DFT results

MgMnO8W2 (P-1), SL with (m, n) = (2, 2); HSE06 (remark: not the ground state); average distance between Mn and its 6 nearest neighbours: 2.173 Å